Calculated properties

Cd2ZnS2Te in Imm2 / SevenNet-0 (machine-learned potential) / volume: 27.2 Å³/atom
Au2PdPt in #187, SL with (m, n) = (2, 2) / PET-OMat-S (machine-learned potential) / volume: 16.7 Å³/atom